Simulation summary

Q: What does ωB97M-V/SMD//B3LYP-D4 give for Si–Si bond breaking by F⁻ attack on Si(SiH3)F2-SiH3 in water (cluster model for Si) (with 2 extra explicit water molecules and 1 M etchant, via an associative route) (remark: this method missed its lab check)?
A: The electronic energy of the reactant complex relative to the separated reactants is -36.6 kJ/mol, the electronic energy of the first transition state relative to the separated reactants (Si-F forms) is -31.2 kJ/mol, the electronic energy of the first intermediate relative to the separated reactants (adduct) is -88.7 kJ/mol, the electronic energy of the second transition state relative to the separated reactants (Si-O forms and Si-Si breaks) is -28.2 kJ/mol, the electronic energy of the second intermediate relative to the separated reactants (with the bond broken and a new group on the center) is -34.7 kJ/mol and the electronic energy of the third transition state relative to the separated reactants (2 H transfers) is -23.3 kJ/mol.

Q: What does ωB97M-V/SMD//B3LYP-D4 give for the reaction Si(SiH3)F2-SiH3 + HF2⁻ (Si-Si cleavage, aqueous, Si cluster model) (with 2 extra explicit water molecules and 1 M etchant, via an associative route) (remark: this method missed its lab check)?
A: The electronic energy of the reactant complex relative to the separated reactants is -40.4 kJ/mol, the electronic energy of the first transition state relative to the separated reactants (Si-F forms) is -44.0 kJ/mol, the electronic energy of the first intermediate relative to the separated reactants (adduct) is -60.7 kJ/mol, the electronic energy of the second transition state relative to the separated reactants (Si-Si breaks) is 1.4 kJ/mol, the electronic energy of the second intermediate relative to the separated reactants (with the bond broken and a new group on the center) is -1.8 kJ/mol and the electronic energy of the third transition state relative to the separated reactants (Si-O forms and 3 H transfers) is 4.9 kJ/mol.